When the band of the O-H stretch of OH bonded to Si (one mode per cell) at the reacting site before the step O-SiMe3* + SiH2Cl2 → O-SiH2Cl* + SiMe3Cl (earlier: SiMe3(NMe2) binds at O-H and loses NMe2 as HNMe2) on Q³ α-cristobalite SiO2(101) surface (4.9 SiOH nm⁻²) (A_cell = 1.6 nm²) is calculated with r2SCAN+rVV10, the mean length of the stretching bonds is 0.963 Å and the Cartesian force constant between the bond's two atoms (along the bond) is 48.9 eV/Å².
We ran rev-vdW-DF2 on the band of the symmetric Ru-C stretch of CH3 bonded to three Ru (one mode per cell) at the reacting site before the step Me* → CH2* + H* (earlier: Me is adsorbed alone) on Ru(0001) with no preadsorbed species (A_cell = 1.0 nm²) and found that its mean length of the stretching bonds is 2.289 Å.
When the band of the O-H stretch of hydrogen-bonded OH bonded to Ga and In (the lower in wavenumber of 2 such; one mode per cell) at the reacting site before the step O-SiH2(NEt2)* + H2O → O-SiH2(OH)* + HNEt2 (earlier: SiH2(NEt2)2 binds at O-H and loses NEt2 as HNEt2) on a-InGaZnO4 terminated by OH at an areal density of 6.9 nm⁻² (A_cell = 1.2 nm²) is calculated with rev-vdW-DF2 (remark: one small patch, and a learned potential made the glass), the mean length of the stretching bonds is 1.002 Å.
When the band of the C-H stretch of CH bonded to two C and Hf (10 modes per cell) at the reacting site after the step O-H* + HfCp2Cl2 → O-Hf(C5H5)2Cl* + HCl on hydroxylated m-HfO2(-111) surface (OH coverage: 2.3 nm⁻² terminal, 2.3 nm⁻² bridging) (A_cell = 1.3 nm²) is calculated with r2SCAN+rVV10 (remark: the product may have lower forms), the mean length of the stretching bonds is 1.082 Å and the Cartesian force constant between the bond's two atoms (along the bond) is 33.5 eV/Å².
We ran rev-vdW-DF2 on the band of the antisymmetric Mo-C stretch of C bonded to Mo and O (3 modes per cell) at the reacting site after the step Mo(CO)6 → Mo(CO)5* + CO on β-Si3N4(0001) functionalized with NH2 at 6.0/nm² and NH at 6.0/nm² (A_cell = 1.5 nm²) (remark: the product may have lower forms) and found that its mean length of the stretching bonds is 2.044 Å.
We ran DFT (PBEsol) on the band of the Si-H stretch of SiH bonded to three Si (2 modes per cell) at the reacting site before the step O-H* + O-MoO2Cl* → (O)2MoO2* + HCl (earlier: MoO2Cl2 binds at O-H and loses Cl as HCl) on Si(100)-(2×1), with one OH and one H on each dimer, and every OH on the same side of the row (1.2 nm² cell) (remark: another conformer than in r2SCAN+rVV10) and found that its mean length of the stretching bonds is 1.506 Å.
We ran rev-vdW-DF2 on the band of the C-C stretch of CH bonded to two C and Ru (mixed with the bend of CH bonded to two C and Ru; scissor of CH2 bonded to two C; one mode per cell) at the reacting site after the step Ru(chd)(CO)3 → Ru(chd)(CO)2* + CO (chd = 1,3-cyclohexadiene) on hydroxyl-covered (0001) face of alpha-Al2O3 with 15.3 bridged OH groups/nm² (A_cell = 1.4 nm²) (remark: the product may have lower forms) and found that its mean length of the stretching bonds is 1.420 Å.
When the band of the Si-H stretch of SiH2 bonded to C and Ge (2 modes per cell) at the reacting site after the step SiH3CH3(g) → SiH2CH3* + H* (at the two atoms of one dimer (bare Ge and bare Ge)) on clean 2×1-reconstructed Ge(001) surface (A_cell = 2.6 nm²) is calculated with r2SCAN+rVV10 (remark: the product may have lower forms), the mean length of the stretching bonds is 1.488 Å and the Cartesian force constant between the bond's two atoms (along the bond) is 16.3 eV/Å².
We ran DFT (PBEsol) on the band of the symmetric Mo-C stretch of CH bonded to two C and Mo (one mode per cell) at the reacting site after the step aniline → NHPh* + H* (aniline dissociates at a bond to H) on Mo(110) with no preadsorbed species (A_cell = 1.1 nm²) (remark: the product may have lower forms) and found that its mean length of the stretching bonds is 2.308 Å.